First-principles data

Formula & Symmetry & Method & Result \\
\hline
FeSn$_4$ & P4/mmm, No. 123 & r²SCAN with spin–orbit coupling & magneto-crystalline anisotropy energy density K$_{MCA}$ -0.90 MJ/m³; MAE -0.68 meV per magnetic atom \\
Y4IrAg3 & R-3m & r²SCAN & real part of the dielectric constant at a wavelength of 633 nm -3.2; ε$_2$ at 633 nm 8.3 \\
Bi$_3$SnSe$_6$ & P2$_1$/m, No. 11 & r²SCAN+rVV10 & ħω_p 1.14 eV; square root of the mean-square Fermi velocity 2.33 ×10⁵ m/s; ρλ 95.9 ×10⁻¹⁶ Ω m²; plasma frequency along the direction where it is lowest 0.34 eV; maximum plasma frequency 1.79 eV; figure of merit ρλ along the optimal transport axis 41.1 ×10⁻¹⁶ Ω m² \\
Hf5FeSb3 & P-62m & r²SCAN & nearest-neighbour spacing d(Fe–Fe) 2.48 Å; minimum Hf–Fe interatomic distance 2.64 Å; nearest-neighbour spacing d(Hf–Hf) 2.83 Å; minimum Hf–Sb interatomic distance 2.89 Å \\
TaRhIr$_2$ & P4/mmm, No. 123 & r²SCAN & per-atom electron population of the occupied Ta(5d) states 3.8; E$_F$-referenced center of mass of the occupied Ta 5d partial DOS -3.74 eV; per-atom electron population of the occupied Rh(4d) states 8.2; E$_F$-referenced center of mass of the occupied Rh 4d partial DOS -3.30 eV; per-atom electron population of the occupied Ir(5d) states 7.9; E$_F$-referenced center of mass of the occupied Ir 5d partial DOS -3.55 eV \\
Ba$_2$Cu$_2$NpS$_5$ & C2/m, No. 12 & r²SCAN & hole effective mass along the b axis 0.61 m_e; hole effective mass at 2° from the a axis 2.0 m_e; m$_h$* (2° from c*) 5.8 m_e \\
Y$_3$RhB$_7$ & Cmcm, No. 63 & r²SCAN & perceptual lightness L* 70; CIELAB a* 0.00; CIELAB b* -1; CIELAB chroma C* 1 \\
Mg$_3$ZnTe$_4$ & P$\bar{4}$3m, No. 215 & r²SCAN+rVV10 & average Bader volume of Mg 7.6 Å3; average Bader volume of Zn 17.2 Å3; average Bader volume of Te 54.1 Å3 \\
AgSe$_2$ & C2/m, No. 12 & r²SCAN+rVV10 & dip position in the reflection spectrum 400 nm; reflectance at the dip minimum 18 % \\
Na$_8$UO$_6$ & R$\bar{3}$, No. 148 & r²SCAN+rVV10 & B/G 2.64; longitudinal wave speed c$_L$ 3.65 km s⁻¹; shear-wave speed c$_s$ 1.83 km s⁻¹; mean sound speed 2.05 km s⁻¹; characteristic Debye temperature Θ 238 K; κ$_{min}$ 0.62 W/mK \\
La$_4$RhPtBr$_2$ & P2/m, No. 10 & r²SCAN+rVV10 & ħω_p 2.43 eV; square root of the mean-square Fermi velocity 3.35 ×10⁵ m/s; ρλ 29.0 ×10⁻¹⁶ Ω m²; plasma frequency along the direction where it is lowest 1.01 eV; maximum plasma frequency 3.10 eV; figure of merit ρλ along the optimal transport axis 17.6 ×10⁻¹⁶ Ω m² \\
CuMnS2 & P-4m2 & r²SCAN & imaginary part of the interband dielectric function at 3 eV 5.8; imaginary part of the interband dielectric function at 5 eV 2.1 \\